Computed values

Li2TaO3(010) surface (C2/m, No. 12), 4.4 Å film; LDA; ionization energy 4.68 eV
RbAlO2(110) surface (I-42d, No. 122), 4.0 Å film; WC; ionization energy 4.34 eV